Computed values

crystal  space group  functional  result
SrCaRh2In4  Amm2  r²SCAN  nearest neighbours (Rh–In) 2.75 Å; nearest neighbours (Ca–Rh) 2.94 Å; nearest neighbours (Sr–Rh) 2.95 Å
MgNiPtGa  I-4m2  r²SCAN  nearest neighbours (Mg–Ni) 2.65 Å; nearest neighbours (Mg–Pt) 2.65 Å; nearest neighbours (Ni–Ga) 2.65 Å
Ta2NiRh5  Pbam  r²SCAN  nearest neighbours (Ta–Rh) 2.65 Å; nearest neighbours (Ni–Rh) 2.66 Å
Ca5ZnIn4  P4/mmm  r²SCAN  nearest neighbours (Ca–Zn) 3.21 Å; nearest neighbours (Ca–In) 3.31 Å
Ag4GeO5  I4  r²SCAN  nearest neighbours (Ge–O) 1.82 Å; nearest neighbours (Ag–O) 2.20 Å
Y4SnTe3  Cmmm  r²SCAN+rVV10  nearest neighbours (Y–Sn) 3.00 Å; nearest neighbours (Y–Te) 3.09 Å
Sr2SiS8O28  P21/c  r²SCAN  nearest neighbours (S–O) 1.42 Å; nearest neighbours (Si–O) 1.77 Å; nearest neighbours (Sr–O) 2.52 Å
Sr4LaY3Te8  R-3m  r²SCAN+rVV10  nearest neighbours (Y–Te) 3.13 Å; nearest neighbours (La–Te) 3.20 Å; nearest neighbours (Sr–Te) 3.22 Å
Ta2CuZn  P4mm  r²SCAN  nearest neighbours (Cu–Zn) 2.53 Å; nearest neighbours (Ta–Cu) 2.75 Å; nearest neighbours (Ta–Ta) 2.80 Å
InGa2UCl8  P2/m  r²SCAN+rVV10  nearest neighbours (U–Cl) 2.50 Å; nearest neighbours (Ga–Cl) 2.59 Å; nearest neighbours (In–Cl) 3.04 Å
C15H13NO5  P1  r²SCAN+rVV10  nearest neighbours (H–O) 0.97 Å; nearest neighbours (C–H) 1.08 Å; nearest neighbours (C–O) 1.21 Å; nearest neighbours (O–N) 1.22 Å; nearest neighbours (C–C) 1.38 Å
C12H6HgI2N2O2  Cc  r²SCAN+rVV10  nearest neighbours (C–H) 1.08 Å; nearest neighbours (C–O) 1.21 Å; nearest neighbours (C–N) 1.33 Å; nearest neighbours (C–C) 1.38 Å; nearest neighbours (Hg–N) 2.42 Å; nearest neighbours (Hg–I) 2.69 Å
HfPtSi  F-43m  r²SCAN  nearest neighbours (Hf–Pt) 2.63 Å; nearest neighbours (Pt–Si) 2.63 Å
CrPd14Sn  P4/mmm  r²SCAN  nearest neighbours (Cr–Pd) 2.75 Å; nearest neighbours (Pd–Pd) 2.76 Å; nearest neighbours (Pd–Sn) 2.77 Å
KAcCu2Sb2  P-3m1  r²SCAN+rVV10  nearest neighbours (Cu–Sb) 2.61 Å; nearest neighbours (Ac–Cu) 3.36 Å; nearest neighbours (K–Sb) 3.61 Å
V5Si3B  P63/mcm  r²SCAN  nearest neighbours (V–B) 2.14 Å; nearest neighbours (V–V) 2.40 Å; nearest neighbours (V–Si) 2.49 Å